At the SevenNet-0 (machine-learned potential) level, the neodymium copper sulfide Nd2CuS4 [I4/mmm] shows an elastic stiffness coefficient c44 of 14.17 GPa, a Poisson's ratio from the Hill-averaged bulk and shear moduli of 0.384, a polycrystalline longitudinal sound velocity of 4.861 km/s, a transverse elastic wave velocity in the polycrystal of 2.107 km/s and a ΘD (elastic) of 255.8 K.

According to PET-OMat-S (machine-learned potential), ordered SnS0.2Te0.8 [I4/mmm] has an elastic stiffness coefficient c44 of 12.27 GPa, a Poisson's ratio from the Hill-averaged bulk and shear moduli of 0.253, a polycrystalline longitudinal sound velocity of 3.286 km/s, a transverse elastic wave velocity in the polycrystal of 1.889 km/s and a ΘD (elastic) of 198.0 K.

According to EAM (force field), the Fe-Co-Ni compound FeCo2Ni [P-6m2] has an elastic stiffness coefficient c44 of 50.94 GPa, a Poisson's ratio from the Hill-averaged bulk and shear moduli of 0.347, a polycrystalline longitudinal sound velocity of 5.281 km/s, a transverse elastic wave velocity in the polycrystal of 2.558 km/s and a ΘD (elastic) of 383.2 K.

At the PET-OMat-S (machine-learned potential) level, ordered MgTe0.5Se0.5 [P-6m2] shows an elastic stiffness coefficient c44 of 16.47 GPa, a Poisson's ratio from the Hill-averaged bulk and shear moduli of 0.305, a polycrystalline longitudinal sound velocity of 4.332 km/s, a transverse elastic wave velocity in the polycrystal of 2.295 km/s and a ΘD (elastic) of 265.2 K.

At the PET-OMat-S (machine-learned potential) level, calcite-type InBO3 [R-3c] shows an elastic stiffness coefficient c44 of 61.62 GPa, a Poisson's ratio from the Hill-averaged bulk and shear moduli of 0.297, a polycrystalline longitudinal sound velocity of 6.767 km/s, a transverse elastic wave velocity in the polycrystal of 3.635 km/s and a ΘD (elastic) of 545.1 K.

According to SevenNet-l3i5 (machine-learned potential), the lithium aluminum telluride LiAlTe2 [R-3m] has an elastic stiffness coefficient c44 of 13.91 GPa, a Poisson's ratio from the Hill-averaged bulk and shear moduli of 0.291, a polycrystalline longitudinal sound velocity of 3.528 km/s, a transverse elastic wave velocity in the polycrystal of 1.916 km/s and a ΘD (elastic) of 217.9 K.

At the PET-OMat-S+D3(BJ) (machine-learned potential) level, VSnS4 [P3m1] shows an elastic stiffness coefficient c44 of 7.21 GPa.

At the rVV10 level, α-SnO [P4/nmm] shows an elastic stiffness coefficient c44 of 23.56 GPa and a Poisson's ratio from the Hill-averaged bulk and shear moduli of 0.262.

At the MACE-MPA-0 (machine-learned potential) level, Ni7Al2Si2 [P-6m2] shows an elastic stiffness coefficient c44 of 56.68 GPa.

According to PET-OMAD-S (machine-learned potential), the indium gallium arsenide In5GaAs6 [P31m] has an elastic stiffness coefficient c44 of 21.93 GPa, a Poisson's ratio from the Hill-averaged bulk and shear moduli of 0.297, a Vickers hardness (empirical model) of 3.848 GPa, a polycrystalline longitudinal sound velocity of 3.987 km/s, a transverse elastic wave velocity in the polycrystal of 2.143 km/s and a ΘD (elastic) of 236.7 K.

At the SevenNet-0 (machine-learned potential) level, ordered Ga0.5Al0.5P [R3m] shows an elastic stiffness coefficient c44 of 26.13 GPa, a Poisson's ratio from the Hill-averaged bulk and shear moduli of 0.332, a Vickers hardness (empirical model) of 4.431 GPa, a polycrystalline longitudinal sound velocity of 6.080 km/s, a transverse elastic wave velocity in the polycrystal of 3.049 km/s and a ΘD (elastic) of 369.8 K.

According to Stillinger-Weber (force field), Zn8S5Se3 [P3m1] has an elastic stiffness coefficient c44 of 30.74 GPa.

According to PET-OMat-S (machine-learned potential), the Co-Zn-Pb compound Co4ZnPb [P-6m2] has an elastic stiffness coefficient c44 of 11.62 GPa, a Poisson's ratio from the Hill-averaged bulk and shear moduli of 0.394, a polycrystalline longitudinal sound velocity of 3.997 km/s, a transverse elastic wave velocity in the polycrystal of 1.672 km/s and a ΘD (elastic) of 235.9 K.

According to DFT-PBEsol, ordered Cd0.5Hg0.5Te [P3m1] has an elastic stiffness coefficient c44 of 11.27 GPa, a Poisson's ratio from the Hill-averaged bulk and shear moduli of 0.354, a polycrystalline longitudinal sound velocity of 2.941 km/s, a transverse elastic wave velocity in the polycrystal of 1.399 km/s and a ΘD (elastic) of 143.9 K.

At the MACE-MPA-0 (machine-learned potential) level, the erbium tantalum oxide ErTaO4 [I-4m2] shows an elastic stiffness coefficient c44 of 34.20 GPa.

At the SevenNet-l3i5 (machine-learned potential) level, MgCo6Ga6 [P6/mmm] shows an elastic stiffness coefficient c44 of 42.48 GPa.